Relaxed structures from a DFT study of interstitial H in amorphous In-Hf oxide (In:Hf = 5:1)

They can include metastable forms and reference structures, such as a clean host or a free molecule. Learned potentials proposed many of the starting structures, and made any amorphous part.

A periodic cell (HHf10In50O95, charge +1), relaxed in r2SCAN:
156
Lattice="12.6214 0 0 0 12.6214 0 0 0 12.6214" pbc="T T T"
O 1.886 0.409 0.025
O 2.331 6.559 0.042
O 7.887 0.718 0.087
O 6.674 3.639 0.131
O 3.944 8.939 0.193
O 0.602 3.407 0.359
In 9.736 12.455 0.406
In 2.522 2.405 0.567
O 9.631 10.328 0.635
In 2.959 10.874 0.558
In 0.538 5.747 0.677
In 5.964 0.417 0.803
O 5.327 6.151 0.9
O 12.201 7.86 0.872
O 0.958 10.301 0.927
O 8.32 5.776 1.037
H 10.395 10.126 1.243
In 0.325 12.267 1.159
O 4.577 1.841 1.315
O 3.329 4.327 1.309
In 10.144 6.974 1.446
In 11.422 3.016 1.544
O 11.236 0.702 1.565
In 3.623 7.27 1.592
O 6.654 10.296 1.593
In 5.36 3.95 1.735
O 11.36 5.259 1.713
O 9.344 2.846 1.896
In 6.899 7.224 1.923
O 8.694 8.25 2.266
In 0.29 9.019 2.469
O 3.383 11.487 2.526
O 8.944 12.144 2.573
O 2.133 2.289 2.662
In 8.466 4.447 2.745
O 1.047 5.419 2.728
O 2.28 8.392 2.71
Hf 8.411 10.16 2.673
O 5.297 8.245 2.928
O 11.155 10.262 2.855
O 5.804 12.508 3.012
In 4.01 1.173 3.241
O 6.991 2.455 3.202
O 6.517 5.246 3.208
Hf 5.178 10.393 3.155
Hf 2.655 4.362 3.301
O 0.474 12.479 3.357
O 9.749 5.927 3.515
In 10.93 12.316 3.603
O 11.81 3.141 3.696
O 4.513 3.296 3.728
O 3.601 6.132 3.664
O 11.647 7.687 3.75
In 7.706 0.641 3.881
Hf 11.937 5.672 3.869
O 6.864 10.194 4.196
In 0.912 1.819 4.345
In 2.07 11.262 4.339
O 9.243 10.006 4.517
O 0.753 9.559 4.601
In 5.301 6.876 4.732
In 2.154 7.739 4.664
O 3.935 10.215 4.739
O 2.786 0.658 4.838
O 9.711 1.037 4.81
Hf 6.301 3.587 4.752
O 1.824 3.639 4.985
O 8.364 4.046 4.991
Hf 11.148 9.309 5.005
In 10.251 3.026 5.186
O 0.834 6.262 5.239
O 7.253 7.518 5.262
In 8.946 6.211 5.428
O 11.077 11.36 5.508
O 11.026 5.045 5.612
O 5.582 5.108 5.821
Hf 7.807 9.392 5.845
O 7.489 12.461 5.819
O 3.777 7.739 6.033
O 0.099 1.073 6.137
O 9.74 8.204 6.118
O 5.867 2.54 6.404
In 1.566 4.85 6.64
O 1.937 11.279 6.569
In 4.121 10.188 6.79
In 9.377 12.412 6.752
In 12.525 11.684 6.949
In 2.775 0.61 7.012
O 4.545 12.237 7.044
O 11.92 9.409 7.109
O 6.126 9.563 7.061
In 6.287 0.672 7.33
O 10.39 2.885 7.285
O 9.056 5.984 7.477
O 8.77 10.38 7.518
O 1.973 2.389 7.603
O 3.386 5.069 7.62
Hf 5.332 4.242 7.686
In 10.936 5.137 7.739
In 12.372 2.169 7.899
O 1.497 7.028 7.894
O 0.172 4.319 8.037
Hf 3.665 7.046 8.025
O 10.988 0.112 8.07
O 5.557 6.404 8.194
In 10.157 8.623 8.221
In 0.993 9.147 8.338
O 8.201 0.979 8.395
O 7.192 4.165 8.376
O 3.129 9.149 8.352
In 8.87 3.009 8.819
In 7.509 6.284 8.798
O 4.746 2.731 8.903
O 11.272 6.902 8.991
In 6.895 9.97 8.97
O 0.406 11.172 9.013
O 6.301 12.017 9.093
O 8.209 8.284 9.302
O 2.951 0.461 9.46
In 2.671 2.651 9.538
O 10.523 4.106 9.663
In 0.842 6.294 9.741
O 0.372 1.736 9.935
In 11.043 11.645 9.859
O 3.257 6.878 10.041
O 10.6 9.622 10.166
O 5.128 9.736 10.239
O 1.725 4.442 10.317
In 4.491 11.932 10.339
Hf 7.674 0.301 10.419
O 0.93 8.443 10.408
O 7.864 2.418 10.578
O 8.292 5.614 10.598
In 1.286 12.386 10.588
O 5.35 5.034 10.732
In 10.295 6.011 10.701
In 3.173 8.808 10.75
In 5.684 2.947 10.838
O 9.633 0.065 10.922
In 12.275 3.433 11.007
O 7.614 10.729 11.005
O 2.662 10.825 11.051
O 5.797 0.867 11.17
O 12.226 5.6 11.368
In 8.817 9.029 11.362
O 3.576 2.954 11.453
In 3.405 5.195 11.505
O 12.143 11.494 11.711
In 12.169 9.209 11.81
In 6.826 5.813 12.014
O 10.168 7.641 12.009
O 10.638 2.833 12.176
O 7.124 8.011 12.322
In 5.925 9.716 12.256
In 8.609 2.822 12.532
O 4.857 11.543 12.525

A periodic cell (HHf10In50O95, charge +1), relaxed in HSE06:
156
Lattice="12.6214 0 0 0 12.6214 0 0 0 12.6214" pbc="T T T"
O 1.861 0.428 0.029
O 2.329 6.518 0.049
O 7.881 0.712 0.104
O 6.678 3.644 0.142
O 3.945 8.928 0.178
O 0.584 3.408 0.356
In 9.715 12.434 0.418
In 2.515 2.416 0.573
In 2.96 10.846 0.559
In 0.529 5.735 0.673
O 9.645 10.327 0.66
In 5.953 0.42 0.808
O 5.339 6.169 0.914
O 12.183 7.884 0.856
O 8.307 5.806 1.04
O 0.959 10.321 0.952
In 0.327 12.275 1.165
O 4.583 1.845 1.318
O 3.337 4.317 1.333
H 10.404 10.136 1.268
In 10.136 6.983 1.416
O 11.222 0.68 1.547
In 11.403 3.025 1.542
In 3.62 7.255 1.581
O 6.652 10.26 1.603
In 5.356 3.971 1.731
O 11.351 5.28 1.71
O 9.327 2.887 1.892
In 6.892 7.265 1.897
O 8.697 8.244 2.26
In 0.291 9.016 2.463
O 3.377 11.419 2.521
O 8.94 12.13 2.595
O 2.139 2.283 2.659
In 8.48 4.492 2.741
O 1.033 5.386 2.72
O 2.258 8.337 2.695
Hf 8.412 10.148 2.682
O 5.3 8.234 2.944
O 11.167 10.255 2.878
O 5.787 12.491 3.001
In 4.032 1.203 3.243
O 6.521 5.193 3.192
Hf 5.177 10.388 3.163
O 6.989 2.386 3.258
Hf 2.654 4.355 3.304
O 0.462 12.487 3.357
O 9.757 5.954 3.52
In 10.929 12.305 3.608
O 11.792 3.102 3.685
O 4.52 3.29 3.732
O 3.609 6.119 3.653
O 11.684 7.689 3.771
In 7.701 0.597 3.908
Hf 11.937 5.679 3.867
O 6.876 10.201 4.2
In 0.903 1.808 4.328
In 2.078 11.255 4.331
O 9.249 9.984 4.521
O 0.781 9.556 4.586
Hf 6.318 3.577 4.743
In 5.297 6.865 4.734
In 2.151 7.718 4.652
O 2.796 0.647 4.801
O 9.721 1.019 4.825
O 3.951 10.236 4.762
O 1.827 3.603 4.984
O 8.38 4.056 4.966
Hf 11.161 9.313 5.008
In 10.241 3.016 5.184
O 0.862 6.228 5.233
O 7.251 7.514 5.269
In 8.948 6.221 5.424
O 11.091 11.356 5.511
O 11.025 5.032 5.599
O 5.602 5.107 5.815
Hf 7.809 9.388 5.85
O 7.494 12.467 5.845
O 3.769 7.719 6.011
O 9.75 8.204 6.128
O 0.148 1.072 6.161
O 5.878 2.548 6.42
In 1.58 4.814 6.627
O 1.934 11.311 6.552
In 4.131 10.235 6.801
In 9.381 12.401 6.759
In 2.756 0.635 6.955
In 12.529 11.687 6.956
O 11.936 9.411 7.117
O 6.125 9.586 7.071
O 4.528 12.28 7.076
In 6.29 0.681 7.338
O 10.39 2.874 7.281
O 9.05 5.965 7.461
O 8.772 10.382 7.508
O 1.992 2.384 7.625
O 3.389 5.082 7.585
Hf 5.338 4.252 7.68
In 10.928 5.126 7.722
In 12.381 2.179 7.897
O 1.496 7.048 7.913
O 0.162 4.313 7.995
Hf 3.655 7.053 8.004
O 10.98 0.082 8.072
O 5.551 6.397 8.2
In 10.167 8.631 8.214
In 0.999 9.155 8.349
O 3.131 9.165 8.323
O 8.198 0.988 8.407
O 7.196 4.17 8.383
In 8.862 3.011 8.816
In 7.511 6.289 8.779
O 4.74 2.779 8.934
O 11.257 6.89 8.975
In 6.892 9.987 8.971
O 0.415 11.179 9.012
O 6.302 12.032 9.106
O 8.204 8.297 9.273
O 2.955 0.478 9.526
In 2.677 2.645 9.552
O 10.51 4.109 9.649
In 0.827 6.301 9.733
O 0.348 1.75 9.929
In 11.047 11.641 9.865
O 3.272 6.907 10.032
O 10.599 9.621 10.158
O 5.126 9.768 10.241
O 1.728 4.458 10.283
Hf 7.677 0.314 10.426
O 0.929 8.445 10.407
In 4.495 11.95 10.361
O 7.866 2.422 10.588
O 8.282 5.668 10.591
In 1.29 12.382 10.597
In 10.293 6.006 10.68
In 3.192 8.826 10.73
O 5.347 5.039 10.774
O 9.63 0.041 10.939
In 5.673 2.958 10.859
In 12.257 3.428 11.011
O 7.617 10.711 11
O 2.664 10.821 11.066
O 5.8 0.88 11.183
In 8.807 9.006 11.327
O 12.221 5.591 11.356
O 3.559 2.978 11.467
In 3.39 5.209 11.46
O 12.164 11.468 11.692
In 12.175 9.217 11.798
In 6.83 5.818 12.019
O 10.152 7.63 11.987
O 10.62 2.866 12.185
O 7.115 8.022 12.309
In 5.925 9.724 12.253
In 8.597 2.808 12.543
O 4.86 11.542 12.535

A periodic cell (HHf10In50O95, charge +1), relaxed in r2SCAN:
156
Lattice="12.6214 0 0 0 12.6214 0 0 0 12.6214" pbc="T T T"
O 1.938 0.411 0.02
O 2.338 6.595 0.001
O 4.905 11.513 0.013
O 7.911 0.652 0.069
O 6.628 3.583 0.148
O 3.951 8.966 0.242
O 0.556 3.304 0.318
In 9.776 12.301 0.297
O 9.669 10.214 0.443
In 2.523 2.399 0.578
In 0.517 5.904 0.642
In 2.961 10.896 0.624
In 5.982 0.445 0.832
O 12.16 7.95 0.78
O 5.313 6.144 0.903
O 0.916 10.395 0.941
O 8.338 5.694 0.991
In 0.319 12.384 1.121
O 4.554 1.832 1.339
O 3.324 4.33 1.259
O 11.202 0.795 1.391
In 11.418 3.107 1.536
In 10.149 7.007 1.457
In 3.617 7.291 1.596
O 11.384 5.33 1.656
In 5.351 3.935 1.765
O 6.808 10.248 1.78
O 9.369 2.801 1.907
In 6.894 7.201 1.93
O 8.681 8.142 2.326
In 0.199 9.074 2.429
Hf 8.815 10.125 2.36
O 8.98 12.201 2.502
O 2.16 8.363 2.605
O 3.388 11.542 2.594
O 2.125 2.337 2.688
In 8.457 4.415 2.746
O 1.041 5.421 2.669
O 5.301 8.257 2.915
O 11.027 10.302 2.904
O 5.828 12.521 3.006
O 6.992 2.512 3.159
O 6.52 5.269 3.208
Hf 5.21 10.387 3.205
In 3.99 1.166 3.266
Hf 2.645 4.405 3.294
O 0.405 12.576 3.312
O 9.786 5.84 3.518
O 3.616 6.163 3.593
O 11.539 7.723 3.632
In 10.897 12.447 3.565
O 4.503 3.311 3.737
O 11.811 3.25 3.678
In 7.725 0.661 3.809
Hf 11.974 5.723 3.866
In 1.973 11.326 4.323
In 0.916 1.921 4.386
O 8.995 10.02 4.386
O 0.616 9.643 4.52
In 2.238 7.985 4.628
O 9.687 1.134 4.75
In 5.319 6.84 4.691
O 3.593 9.952 4.652
O 6.298 10.253 4.745
Hf 6.306 3.58 4.776
O 2.734 0.695 4.862
Hf 11.044 9.385 4.914
O 1.773 3.799 5.004
O 8.36 4.066 5.02
O 0.861 6.485 5.148
In 10.283 3.09 5.196
O 7.26 7.49 5.23
In 8.986 6.236 5.413
O 10.928 11.402 5.46
O 11.095 5.119 5.653
O 5.572 5.097 5.823
Hf 7.713 9.38 5.844
O 7.485 12.581 5.777
O 12.533 1.156 6.041
O 3.832 7.668 6.035
O 9.726 8.27 6.044
O 5.833 2.531 6.401
O 1.81 11.299 6.531
In 1.536 5.121 6.613
In 4.252 10.06 6.633
In 9.327 12.454 6.714
In 12.431 11.729 6.886
O 4.571 12.127 6.876
In 2.8 0.487 7.06
O 11.893 9.498 7.088
O 6.111 9.32 7.239
In 6.244 0.656 7.309
O 10.385 2.929 7.291
O 9.155 6.138 7.488
O 8.704 10.403 7.486
O 1.954 2.263 7.588
O 3.39 5.101 7.634
Hf 5.342 4.266 7.696
In 10.941 5.154 7.81
In 12.394 2.218 7.851
O 1.527 7.057 7.889
O 10.936 0.127 8.03
O 0.209 4.363 8.001
Hf 3.736 7.08 8.039
In 10.101 8.742 8.143
O 7.25 4.192 8.277
O 5.598 6.375 8.252
In 1.016 9.225 8.292
O 3.157 9.176 8.29
O 8.158 0.972 8.395
In 8.857 2.983 8.816
In 7.584 6.296 8.798
O 4.785 2.719 8.893
O 11.41 7.103 8.927
In 6.872 9.941 9.048
O 0.405 11.239 8.989
O 6.247 12.006 9.073
O 8.255 8.294 9.328
O 3.003 0.429 9.433
In 2.709 2.647 9.48
O 10.529 4.115 9.638
In 0.99 6.366 9.799
In 11.044 11.672 9.813
O 0.351 1.747 9.913
H 11.135 7.197 9.854
O 3.243 6.892 10.054
O 10.635 9.633 10.173
O 1.76 4.429 10.305
O 5.128 9.724 10.342
Hf 7.658 0.273 10.401
O 0.958 8.532 10.404
In 4.5 11.893 10.395
O 7.856 2.403 10.595
O 8.189 5.487 10.591
In 1.311 12.414 10.563
O 5.302 4.992 10.744
In 3.181 8.822 10.796
O 9.653 0.147 10.855
In 5.67 2.914 10.855
In 12.398 3.484 10.954
O 7.626 10.736 10.984
O 2.671 10.849 11.105
O 5.793 0.831 11.195
In 10.094 5.397 11.331
O 12.255 5.646 11.298
O 3.555 2.891 11.431
In 8.884 8.979 11.384
In 3.405 5.142 11.57
O 12.146 11.599 11.674
In 12.207 9.382 11.821
O 10.084 7.386 11.941
In 6.77 5.799 12.015
O 10.488 3.459 12.165
O 7.133 8.004 12.356
In 5.976 9.722 12.358
In 8.545 2.726 12.598

A periodic cell (HHf10In50O95, charge +1), relaxed in HSE06:
156
Lattice="12.6214 0 0 0 12.6214 0 0 0 12.6214" pbc="T T T"
O 1.942 0.391 0.029
O 2.345 6.583 0.015
O 4.914 11.515 0.005
O 7.9 0.671 0.08
O 6.63 3.582 0.161
O 3.949 8.975 0.242
O 0.527 3.183 0.311
In 9.735 12.297 0.319
O 9.632 10.223 0.454
In 2.524 2.378 0.582
In 0.495 6.004 0.649
In 2.962 10.909 0.617
In 5.977 0.446 0.829
O 12.144 7.993 0.763
O 5.317 6.161 0.923
O 8.297 5.707 1.023
O 0.918 10.413 0.957
In 0.311 12.396 1.113
O 3.329 4.312 1.248
O 4.56 1.826 1.341
O 11.179 0.758 1.389
In 10.103 6.98 1.437
In 11.412 3.124 1.527
O 11.388 5.355 1.644
In 3.621 7.302 1.601
In 5.347 3.949 1.762
O 6.799 10.235 1.785
O 9.372 2.837 1.879
In 6.882 7.212 1.942
O 8.674 8.134 2.326
In 0.19 9.087 2.431
Hf 8.808 10.114 2.373
O 8.967 12.185 2.525
O 1.029 5.406 2.647
O 2.133 8.327 2.605
O 3.392 11.514 2.589
O 2.132 2.333 2.685
In 8.453 4.416 2.756
O 5.296 8.253 2.933
O 11.021 10.296 2.913
O 5.822 12.523 3.002
O 7.012 2.486 3.192
O 6.513 5.236 3.209
Hf 5.214 10.39 3.213
In 4.002 1.177 3.26
Hf 2.637 4.4 3.276
O 0.398 12.585 3.308
O 9.786 5.842 3.515
O 3.624 6.146 3.567
In 10.897 12.433 3.564
O 11.799 3.236 3.668
O 4.51 3.303 3.725
O 11.559 7.727 3.651
In 7.727 0.647 3.823
Hf 11.972 5.727 3.86
In 1.979 11.33 4.316
In 0.912 1.918 4.375
O 9.008 9.993 4.399
O 0.633 9.65 4.509
In 2.227 7.987 4.624
O 9.706 1.126 4.745
In 5.304 6.825 4.694
O 3.604 9.969 4.671
O 6.326 10.259 4.738
O 2.743 0.695 4.836
Hf 6.307 3.575 4.771
Hf 11.044 9.38 4.923
O 1.771 3.789 4.99
O 8.367 4.066 5.008
O 0.879 6.468 5.14
In 10.28 3.083 5.196
O 7.252 7.473 5.229
In 8.984 6.23 5.409
O 10.941 11.4 5.461
O 11.089 5.113 5.639
O 5.576 5.093 5.822
Hf 7.711 9.359 5.845
O 7.5 12.605 5.788
O 3.814 7.649 6.017
O 12.579 1.162 6.068
O 9.73 8.257 6.06
O 5.835 2.533 6.413
O 1.802 11.341 6.512
In 1.553 5.115 6.595
In 4.252 10.089 6.642
In 9.332 12.429 6.712
In 12.432 11.731 6.894
O 4.564 12.152 6.898
In 2.795 0.511 7.022
O 11.901 9.499 7.097
O 6.102 9.338 7.242
In 6.255 0.658 7.308
O 10.401 2.919 7.286
O 9.137 6.092 7.471
O 8.702 10.393 7.474
O 1.985 2.269 7.607
O 3.393 5.116 7.613
Hf 5.345 4.272 7.694
In 12.426 2.251 7.844
In 10.942 5.157 7.789
O 1.523 7.059 7.907
O 10.916 0.074 8.031
O 0.211 4.378 7.967
Hf 3.731 7.087 8.029
In 10.102 8.761 8.146
O 7.247 4.188 8.29
O 5.596 6.372 8.265
In 1.009 9.213 8.306
O 3.145 9.181 8.254
O 8.155 0.98 8.401
In 8.856 2.986 8.8
In 7.588 6.293 8.793
O 4.781 2.762 8.925
O 11.383 7.113 8.91
O 0.409 11.231 8.99
In 6.869 9.941 9.052
O 6.254 12.009 9.076
O 8.258 8.299 9.315
O 3.01 0.432 9.459
In 2.724 2.635 9.496
O 10.527 4.123 9.611
In 1.017 6.356 9.806
H 11.145 7.223 9.84
In 11.049 11.669 9.825
O 0.34 1.76 9.896
O 3.24 6.908 10.052
O 10.643 9.632 10.192
O 1.767 4.42 10.307
O 5.124 9.736 10.339
Hf 7.661 0.284 10.4
O 0.967 8.529 10.407
In 4.51 11.901 10.4
O 7.867 2.408 10.594
O 8.177 5.516 10.6
In 1.324 12.404 10.552
O 5.289 4.997 10.807
In 3.196 8.826 10.8
O 9.647 0.113 10.876
In 5.669 2.925 10.873
In 12.408 3.476 10.974
O 7.622 10.721 10.976
O 2.68 10.843 11.106
O 5.797 0.841 11.19
In 10.105 5.402 11.273
O 12.277 5.643 11.299
O 3.549 2.883 11.444
In 8.888 8.975 11.385
In 3.39 5.124 11.591
O 12.183 11.593 11.652
In 12.248 9.411 11.809
O 10.055 7.358 11.948
In 6.77 5.816 12.03
O 10.479 3.494 12.151
O 7.128 8.017 12.356
In 5.976 9.726 12.353
In 8.544 2.742 12.586

A periodic cell (HHf10In50O95, charge -1), relaxed in r2SCAN:
156
Lattice="12.6214 0 0 0 12.6214 0 0 0 12.6214" pbc="T T T"
O 2.024 0.456 0
In 8.533 2.654 0.005
In 10.285 12.61 0.029
O 7.924 0.585 0.071
O 6.652 3.627 0.203
O 0.511 3.218 0.255
H 0.246 10.92 0.274
O 9.69 10.587 0.377
In 2.531 2.464 0.475
O 10.912 4.905 0.501
O 4.942 5.955 0.472
In 2.95 10.941 0.521
In 0.477 5.491 0.558
In 5.991 0.449 0.833
O 5.065 11.189 0.758
O 0.818 10.761 1.078
O 4.559 1.88 1.329
O 8.009 5.999 1.264
In 10.114 6.69 1.372
In 3.538 7.327 1.368
O 2.999 4.248 1.484
In 11.386 2.993 1.625
In 5.088 4.038 1.611
In 0.818 0.21 1.725
O 11.438 0.739 1.661
O 9.304 2.947 1.921
O 12.189 7.018 1.928
In 7.146 7.865 1.981
O 7.061 10.085 2.103
O 9.146 8.308 2.209
In 0.134 9.023 2.338
Hf 9.124 10.334 2.32
O 2.174 8.515 2.416
O 3.11 11.668 2.539
O 1.892 1.891 2.553
O 0.461 4.646 2.618
O 5.192 8.247 2.649
In 8.232 4.459 2.736
O 9.036 12.351 2.729
O 11.117 10.18 2.988
Hf 5.185 10.437 3.036
O 6.203 5.064 3.121
O 5.727 12.497 3.06
In 3.876 1.116 3.209
O 6.948 2.357 3.287
O 9.954 5.657 3.3
Hf 2.398 4.542 3.4
O 3.53 6.212 3.376
In 10.824 0.247 3.749
O 11.548 2.434 3.84
O 4.194 3.262 3.768
O 0.336 12.472 3.752
Hf 11.992 5.924 3.918
In 7.584 0.505 4.01
O 11.477 7.713 4.371
O 8.983 10.144 4.431
In 1.934 11.244 4.424
In 0.919 1.789 4.527
In 5.35 6.752 4.457
In 2.348 8.016 4.46
O 0.697 9.504 4.475
O 3.608 9.992 4.535
Hf 6.034 3.504 4.637
O 1.282 6.136 4.749
O 7.315 7.55 4.747
O 6.125 10.169 4.713
O 2.808 0.63 4.95
O 8.251 4.25 4.91
O 1.684 3.616 5.038
Hf 10.951 9.5 5.02
O 9.369 1.193 5.121
In 10.063 3.154 5.221
In 9.009 6.32 5.304
O 10.898 11.573 5.498
O 11.047 5.106 5.577
O 5.624 5.098 5.758
O 3.963 7.657 5.82
Hf 7.673 9.431 5.763
O 7.289 12.288 5.915
O 9.528 8.319 6.098
O 0.329 1.055 6.412
O 5.819 2.524 6.368
In 4.39 10.126 6.472
In 1.721 4.931 6.645
O 1.751 11.18 6.592
In 9.214 12.412 6.845
In 12.36 11.736 6.972
In 2.601 0.573 7.094
O 11.815 9.486 7.074
O 6.122 9.229 7.209
In 6.165 0.711 7.349
O 10.452 2.998 7.31
O 4.407 12.124 7.272
O 9.059 6.151 7.427
O 3.578 5.099 7.55
O 8.65 10.36 7.527
O 2.079 2.575 7.57
O 1.685 6.98 7.593
Hf 5.483 4.266 7.662
In 10.842 5.151 7.753
In 12.471 2.368 7.934
Hf 3.89 7.113 7.865
O 0.18 4.52 7.979
In 1.128 9.277 7.959
O 10.881 0.135 8.091
O 5.75 6.374 8.062
O 3.243 9.19 8.067
In 10.061 8.528 8.202
O 7.375 4.153 8.3
O 8.111 1.007 8.368
O 4.912 2.662 8.883
In 8.892 2.879 8.869
In 7.594 6.227 8.938
O 11.228 6.851 9.023
In 6.948 9.917 8.975
O 0.459 11.242 8.997
O 6.349 12.008 9.032
O 2.84 0.609 9.369
In 0.85 6.259 9.444
O 8.214 8.248 9.444
In 2.798 2.826 9.484
O 10.469 3.992 9.751
In 11.096 11.535 9.773
O 0.423 1.908 9.918
O 3.674 7.112 9.895
O 1.044 8.401 9.942
In 4.411 11.975 9.909
O 2.157 4.725 10.006
O 10.584 9.555 10.067
O 5.053 9.895 10.149
Hf 7.62 0.206 10.471
O 5.599 5.01 10.528
In 3.083 8.965 10.506
O 7.786 2.331 10.631
In 1.236 12.541 10.615
O 9.548 12.556 10.651
O 8.377 5.61 10.769
In 5.713 2.908 10.871
In 10.408 5.894 10.889
O 7.503 10.682 11.007
O 2.734 11.013 11.018
In 11.975 3.245 11.108
O 12.442 5.429 11.097
O 5.616 0.644 11.262
In 3.624 5.469 11.295
O 3.663 3.108 11.462
In 8.941 9.168 11.489
In 12.2 8.872 11.557
O 12.112 11.878 11.636
In 6.819 5.841 12.107
O 10.282 7.635 12.058
In 5.833 9.726 12.116
O 10.523 2.159 12.199
O 7.11 8.124 12.397
O 2.192 6.478 12.565
O 3.799 8.973 12.576

A periodic cell (HHf10In50O95, charge -1), relaxed in HSE06:
156
Lattice="12.6214 0 0 0 12.6214 0 0 0 12.6214" pbc="T T T"
O 2.011 0.461 0.009
In 8.504 2.627 0.008
In 10.296 12.599 0.016
O 7.903 0.578 0.075
O 6.641 3.619 0.194
O 0.493 3.215 0.258
H 0.269 10.887 0.299
O 9.679 10.592 0.381
In 2.523 2.464 0.484
O 10.931 4.907 0.535
O 4.95 5.96 0.483
In 2.958 10.939 0.536
In 0.46 5.487 0.561
O 5.074 11.175 0.741
In 5.978 0.434 0.834
O 0.834 10.76 1.102
O 4.566 1.867 1.333
O 8 6.003 1.252
In 10.108 6.694 1.359
In 3.546 7.316 1.371
O 3.029 4.22 1.502
In 11.352 2.975 1.601
In 5.101 4.03 1.61
In 0.802 0.216 1.718
O 11.427 0.728 1.652
O 9.277 2.977 1.896
O 12.171 7.031 1.923
In 7.136 7.88 1.922
O 7.071 10.087 2.119
O 9.123 8.301 2.177
Hf 9.139 10.319 2.334
O 2.178 8.479 2.423
In 0.151 9.011 2.362
O 1.894 1.87 2.546
O 3.136 11.652 2.543
O 0.51 4.688 2.619
In 8.246 4.485 2.742
O 5.216 8.239 2.655
O 9.057 12.33 2.766
O 11.123 10.138 2.992
O 6.216 5.033 3.121
Hf 5.214 10.438 3.053
O 5.734 12.492 3.056
In 3.877 1.111 3.205
O 6.96 2.337 3.314
O 9.949 5.697 3.307
Hf 2.423 4.546 3.406
O 3.559 6.205 3.377
O 0.341 12.481 3.74
In 10.839 0.256 3.762
O 11.547 2.452 3.803
O 4.209 3.239 3.78
Hf 11.999 5.93 3.902
In 7.601 0.505 4.005
O 11.524 7.715 4.394
O 8.996 10.087 4.438
In 1.946 11.26 4.424
In 0.922 1.805 4.519
In 5.362 6.738 4.463
In 2.368 8.029 4.462
O 0.737 9.515 4.47
Hf 6.046 3.491 4.642
O 3.621 10.007 4.553
O 1.298 6.156 4.748
O 6.145 10.165 4.733
O 7.317 7.515 4.809
O 2.795 0.642 4.939
O 8.284 4.237 4.897
O 1.689 3.629 5.044
Hf 10.96 9.491 5.034
O 9.403 1.192 5.124
In 10.087 3.144 5.231
In 9.017 6.299 5.312
O 10.903 11.558 5.487
O 11.066 5.092 5.563
O 5.64 5.091 5.758
O 3.966 7.644 5.813
Hf 7.681 9.386 5.772
O 7.304 12.335 5.905
O 9.556 8.295 6.13
O 0.23 1.106 6.368
O 5.819 2.529 6.387
In 4.415 10.133 6.472
In 1.7 4.998 6.609
O 1.728 11.242 6.587
In 9.21 12.405 6.836
In 12.351 11.772 6.962
In 2.626 0.557 7.088
O 11.831 9.501 7.089
O 6.12 9.226 7.221
O 4.427 12.135 7.218
In 6.177 0.71 7.339
O 10.453 3.008 7.324
O 9.051 6.084 7.408
O 3.558 5.108 7.509
O 8.634 10.362 7.506
O 2.071 2.505 7.588
O 1.674 6.991 7.61
Hf 5.463 4.272 7.66
In 10.849 5.144 7.741
In 12.496 2.393 7.924
Hf 3.867 7.119 7.863
O 0.192 4.53 7.954
O 3.224 9.201 8.032
In 1.12 9.312 7.987
O 10.85 0.08 8.088
O 5.724 6.364 8.086
In 10.076 8.55 8.211
O 7.346 4.155 8.326
O 8.11 1.014 8.374
O 4.88 2.698 8.902
In 8.871 2.895 8.864
In 7.593 6.24 8.904
O 11.214 6.845 9.003
In 6.952 9.932 8.965
O 0.459 11.262 8.996
O 6.332 12.022 9.034
O 2.853 0.592 9.388
In 0.85 6.259 9.449
O 8.22 8.257 9.403
In 2.787 2.825 9.485
O 10.45 3.997 9.76
In 11.1 11.534 9.779
O 0.402 1.924 9.913
O 3.658 7.127 9.897
O 1.048 8.404 9.944
O 2.164 4.734 9.993
In 4.416 11.986 9.953
O 10.58 9.562 10.069
O 5.037 9.91 10.142
Hf 7.617 0.214 10.469
In 3.077 8.97 10.518
O 7.768 2.332 10.632
O 5.572 5.007 10.568
In 1.242 12.544 10.617
O 8.36 5.656 10.745
O 9.54 12.541 10.66
In 5.691 2.913 10.874
In 10.393 5.911 10.852
O 7.497 10.67 10.983
O 2.733 11.011 11.044
In 11.954 3.245 11.112
O 12.42 5.429 11.09
O 5.614 0.646 11.266
In 3.614 5.473 11.294
O 3.636 3.094 11.462
In 8.942 9.178 11.486
In 12.203 8.864 11.581
O 12.115 11.903 11.623
O 10.255 7.623 12.042
In 6.815 5.826 12.101
In 5.819 9.722 12.089
O 10.502 2.161 12.202
O 7.098 8.139 12.372
O 2.197 6.436 12.591
O 3.792 8.969 12.579
